First-principles data

- YB2(10-10) deposited on RbTbSe2(10-14): r²SCAN+rVV10 shortest distance across 1.96 Å, interface dipole 1.61 eV